Computed values

Within ωB97M-V/SMD//B3LYP-D4, the aqueous cleavage of the Hf-O bond of Hf(OH)3-OZr(OH)3 (a cluster model of doped or mixed HfO2) by acid hydrolysis with H3O⁺ (3 further explicit waters, etchant at 1 mol/L, hydrolysis) (remark: this method missed its lab check; the metal has fewer neighbors than in many solids, so may react far more easily than its film; the metal may hold too few waters; ωB97M-V's barriers on metals are below measured ones; forms with a further bridge, which can be much lower, were left out) is found to have a gas-phase electronic part of the Gibbs energy barrier at 25 °C of 89.2 kJ/mol, a continuum solvation part of the Gibbs energy barrier at 25 °C of -35.4 kJ/mol, a zero-point part of the Gibbs energy barrier at 25 °C of 2.9 kJ/mol, a thermal enthalpy part of the Gibbs energy barrier at 25 °C of -3.6 kJ/mol and an entropic (-TΔS) part of the Gibbs energy barrier at 25 °C of 6.9 kJ/mol.